Calculated properties

| formula | case | method | lowest Wiberg bond order from Ge to the ligand's O | highest Wiberg bond order from Ge to the ligand's O | smallest Wiberg bond order among the Ge–OH bonds | largest Ge–O(hydroxo) Wiberg bond index |
|---|---|---|---|---|---|---|
| [Ge(HO2)2(OH)4]²⁻ in aqueous solution | octahedral, singlet, ligand bound by 2 O, protonated at O ×2; ligand, in any protonation state: peroxide | ωB97M-V/SMD//B3LYP-D4 with no outer waters | 0.44 | 0.48 | 0.54 | 0.60 |